Computed values

Mg4O24Tc5V7 (#146) / r2SCAN / net spin moment: 0.00 μB per atom
BaZnSnSe4 (Pnnm) / r2SCAN / net spin moment: 0.00 μB per atom
Cr3IrS6 (#148) / r2SCAN / net spin moment: 0.30 μB per atom
CuPSn (#166) / r2SCAN+rVV10 / net spin moment: 0.00 μB per atom